{"formula": "the reaction N2H4* → NH2NH* + H* on Mo(110) precovered with 12.5 NH per nm²", "case": "1.12 nm² cell", "xc": "harmonic transition-state theory on RPBE//rev-vdW-DF2", "remark": "the barrier may be too high, as the path starts above the reactants' lowest state; any barrier to entering the layer is left out", "log10 of the reactive sticking coefficient at 300 °C, neglecting site blocking by the layer": -16.7}